Al2O3 on Al0.25Ga0.75N(0001), O atom (bonded to 3 Al at 1.84 to 1.90 Å; 3.0 Å from the defect's centre; 5.3 Å into the amorphous Al2O3 from the interface at the Ga face (0001) of Al0.25Ga0.75N) at an O vacancy (charge 0; 4.8 Å into the amorphous Al2O3 from the interface at the Ga face (0001) of Al0.25Ga0.75N) in a stack by HSE06 ΔSCF (remark: atoms' shifts narrowly missed their lab check; one small model of the interface; the glass has partly ordered; atoms move off their sites) → core-level O 1s binding-energy shift (relative to the mean line inside the amorphous Al2O3 without the defect) 0.03 eV
amorphous InGaZnO4 of low density (5.24 g/cm³), O atom (bonded to 1 Ga and 3 Zn; 2.78 Å from the defect) at an O vacancy (charge 0; the missing O was bonded to 1 Ga and 2 Zn; nearest metals Ga at 1.6 Å, Zn at 1.7 Å, Zn at 2.1 Å, Zn at 2.9 Å and Ga at 3.0 Å) by LAK on r²SCAN geometries (remark: such values missed their lab check; a learned potential made the glass; includes a lasting rearrangement of the glass) → quadrupole coupling C_Q of ¹⁷O 3.21 MHz
the coincidence interface of Cu(111) with Ti-terminated TiN(111), matched at 4:3 surface cells, rotated by 30°, TiN strained by -2.4% and -2.4% by PBEsol (remark: the same calculation in r2SCAN missed its lab check; an idealized interface) → work of adhesion 3.87 J/m²
Ru substituted at the Ti position in non-crystalline Ti42Si8N50, mean over sites by r2SCAN (remark: not checked against measurements; a learned potential made the glass) → substitution energy (against bulk Ru and bulk Ti) 2.75 eV